Calculated properties

We ran diffusion Monte Carlo on cohesion (with LDA's fixed nodes, against r2SCAN) on Ba3SiS5 [#62] and found that its diffusion Monte Carlo correction to the cohesive energy is -0.01 eV atom⁻¹.

We ran diffusion Monte Carlo on cohesion (with LDA's fixed nodes, against r2SCAN+rVV10) on wurtzite-derived Mg2PN3 and found that its diffusion Monte Carlo correction to the cohesive energy is -0.17 eV atom⁻¹.

We ran diffusion Monte Carlo on cohesion (with LDA's fixed nodes, against r2SCAN) on bromellite (beryllium monoxide) and found that its diffusion Monte Carlo correction to the cohesive energy is -0.18 eV atom⁻¹.

When SiSe [Cmc21] is calculated with diffusion Monte Carlo on cohesion (with LDA's fixed nodes, against r2SCAN+rVV10), the diffusion Monte Carlo correction to the cohesive energy is -0.14 eV atom⁻¹.

We ran diffusion Monte Carlo on cohesion (with LDA's fixed nodes, against r2SCAN) on barium tritelluride [#113] and found that its diffusion Monte Carlo correction to the cohesive energy is 0.09 eV atom⁻¹.

When SrScSi4N7 [#186] is calculated with diffusion Monte Carlo on cohesion (with LDA's fixed nodes, against r2SCAN), the diffusion Monte Carlo correction to the cohesive energy is 0.02 eV atom⁻¹.

We ran diffusion Monte Carlo on cohesion (with LDA's fixed nodes, against r2SCAN) on dirubidium disulfide [#189] and found that its diffusion Monte Carlo correction to the cohesive energy is 0.04 eV atom⁻¹.

We ran diffusion Monte Carlo on cohesion (with LDA's fixed nodes, against r2SCAN+rVV10) on LiSi2N3 [#36] and found that its diffusion Monte Carlo correction to the cohesive energy is -0.05 eV atom⁻¹.

We ran diffusion Monte Carlo on cohesion (with LDA's fixed nodes, against r2SCAN) on chalcopyrite cadmium silicon diarsenide and found that its diffusion Monte Carlo correction to the cohesive energy is -0.03 eV atom⁻¹.

We ran diffusion Monte Carlo on cohesion (with LDA's fixed nodes, against r2SCAN+rVV10) on NaBaTeF [#129] and found that its diffusion Monte Carlo correction to the cohesive energy is -0.13 eV atom⁻¹.

When Sr2ZnN2 [#139] is calculated with diffusion Monte Carlo on cohesion (with LDA's fixed nodes, against r2SCAN+rVV10), the diffusion Monte Carlo correction to the cohesive energy is -0.42 eV atom⁻¹.

We ran diffusion Monte Carlo on cohesion (with LDA's fixed nodes, against r2SCAN+rVV10) on Ca2(CN2)I2 [#12] and found that its diffusion Monte Carlo correction to the cohesive energy is -0.17 eV atom⁻¹.

When ordered BeTe0.75Se0.25 [#121] is calculated with diffusion Monte Carlo on cohesion (with LDA's fixed nodes, against r2SCAN+rVV10), the diffusion Monte Carlo correction to the cohesive energy is -0.24 eV atom⁻¹.

We ran diffusion Monte Carlo on cohesion (with LDA's fixed nodes, against r2SCAN) on SrYSi4N7 [#186] and found that its diffusion Monte Carlo correction to the cohesive energy is 0.06 eV atom⁻¹.

When Ca2As3 [#13] is calculated with diffusion Monte Carlo on cohesion (with LDA's fixed nodes, against r2SCAN), the diffusion Monte Carlo correction to the cohesive energy is -0.17 eV atom⁻¹.

When SrCa2N2 [#164] is calculated with diffusion Monte Carlo on cohesion (with LDA's fixed nodes, against r2SCAN+rVV10), the diffusion Monte Carlo correction to the cohesive energy is -0.32 eV atom⁻¹.

When dipotassium trithionate [#62] is calculated with diffusion Monte Carlo on cohesion (with LDA's fixed nodes, against r2SCAN), the diffusion Monte Carlo correction to the cohesive energy is -0.12 eV atom⁻¹.

We ran diffusion Monte Carlo on cohesion (with LDA's fixed nodes, against r2SCAN) on Rb2Se2 [#189] and found that its diffusion Monte Carlo correction to the cohesive energy is 0.07 eV atom⁻¹.

When Ca2OI2 [#72] is calculated with diffusion Monte Carlo on cohesion (with LDA's fixed nodes, against r2SCAN+rVV10), the diffusion Monte Carlo correction to the cohesive energy is -0.28 eV atom⁻¹.

When MgBe2Se3 [#9] is calculated with diffusion Monte Carlo on cohesion (with LDA's fixed nodes, against r2SCAN+rVV10), the diffusion Monte Carlo correction to the cohesive energy is -0.21 eV atom⁻¹.

We ran diffusion Monte Carlo on cohesion (with LDA's fixed nodes, against r2SCAN+rVV10) on MgAl2Se4 [#82] and found that its diffusion Monte Carlo correction to the cohesive energy is -0.07 eV atom⁻¹.

When antifluorite dipotassium telluride is calculated with diffusion Monte Carlo on cohesion (with LDA's fixed nodes, against r2SCAN), the diffusion Monte Carlo correction to the cohesive energy is 0.11 eV atom⁻¹.

We ran diffusion Monte Carlo on cohesion (with LDA's fixed nodes, against r2SCAN) on magnesium selenate [#62] and found that its diffusion Monte Carlo correction to the cohesive energy is -0.03 eV atom⁻¹.

We ran diffusion Monte Carlo on cohesion (with LDA's fixed nodes, against r2SCAN) on K2NaAlAs2 [#72] and found that its diffusion Monte Carlo correction to the cohesive energy is 0.01 eV atom⁻¹.